BiSbTe3, two-dimensional structure, +3% equibiaxial in-plane strain / PET-OMAD-S+D3(BJ) (machine-learned potential) / E_strain 9.677 meV atom⁻¹ / mean normal membrane stress (tension positive) 1.590 N/m
In4TeSe2S (P3m1, #156), uniaxial [1-100] strain of -1.2% / SevenNet-l3i5+D3(BJ) (machine-learned potential) / E_strain 0.518 meV atom⁻¹ / axial stress under uniaxial loading (tensile positive) -0.452 GPa
rock-salt GdN, (110)-plane biaxial strain: -0.5% / PET-OMat-S (machine-learned potential) / E_strain 0.782 meV atom⁻¹ / direction-averaged in-plane stress σip (positive for tension) -1.602 GPa
NbP (I41md, #109), (110)-plane biaxial strain: +3% / PBEsol / E_strain 36.98 meV atom⁻¹ / direction-averaged in-plane stress σip (positive for tension) 11.86 GPa
Ga2PSb (P-4m2, #115), (001)-plane biaxial strain: +3% / PBE+D3(BJ) / E_strain 13.34 meV atom⁻¹ / direction-averaged in-plane stress σip (positive for tension) 2.796 GPa
Pt8Ge3Si5 (Pm, #6), +4.5% [010]/[100] shear strain / PET-MAD-S 1.6 (machine-learned potential) / E_strain 3.134 meV atom⁻¹ / shearing stress (τ) 1.723 GPa
rhombohedral YOF (R-3m), -1.2% biaxial strain in the (0001) plane / PET-MAD-S 1.6 (machine-learned potential) / E_strain 2.745 meV atom⁻¹ / direction-averaged in-plane stress σip (positive for tension) -2.878 GPa
GeSi5C2 (Pmm2, #25), (001)-plane biaxial strain: +0.5% / PET-OMAD-S (machine-learned potential) / E_strain 0.430 meV atom⁻¹ / direction-averaged in-plane stress σip (positive for tension) 0.903 GPa
Al4PAs3 (P-43m, #215), uniaxial [001] strain of -1% / PBEsol / E_strain 0.522 meV atom⁻¹ / axial stress under uniaxial loading (tensile positive) -0.721 GPa
W7Mo (C2/m, #12), (001)-plane biaxial strain: +1.2% / EAM (force field) / E_strain 7.633 meV atom⁻¹ / direction-averaged in-plane stress σip (positive for tension) 6.342 GPa
Si2GeSn (R3m), +3% shear strain between [11-20] and [0001] / PET-OMat-S (machine-learned potential) / E_strain 2.422 meV atom⁻¹ / shearing stress (τ) 1.024 GPa
VO2 (I4/mmm, #139), (100)-plane biaxial strain: -1% / MACE-MPA-0 (machine-learned potential) / E_strain 0.724 meV atom⁻¹ / direction-averaged in-plane stress σip (positive for tension) -0.443 GPa
V12AlSn3 (Pmmm, #47), (100) biaxial strain, ε∥ = +2.25%, ε⊥ = 0 / PBE / E_strain 14.04 meV atom⁻¹ / direction-averaged in-plane stress σip (positive for tension) 6.844 GPa
cubic InAs (F-43m, #216), (001)-plane biaxial strain: -3% / PBEsol / E_strain 12.32 meV atom⁻¹ / direction-averaged in-plane stress σip (positive for tension) -2.425 GPa
MgZrTiO5 (Amm2), +3% shear strain between [100] and [010] / CHGNet 0.3.0 (machine-learned potential) / E_strain 1.987 meV atom⁻¹ / shearing stress (τ) 1.649 GPa
GeSiC2 (R3m, #160), (11-20)-plane biaxial strain: -0.5% / PBEsol / E_strain 0.924 meV atom⁻¹ / direction-averaged in-plane stress σip (positive for tension) -2.581 GPa